Computed values

| Crystal | Symmetry | Case | Theory | Average distance between the defect N atom and 2 neighboring C atoms [Å] |
|---|---|---|---|---|
| C | Fd-3m | N on C's site next to Sn on C's site, charge 0, Cs symmetry | RPBE at r²SCAN's lattice | 1.410 |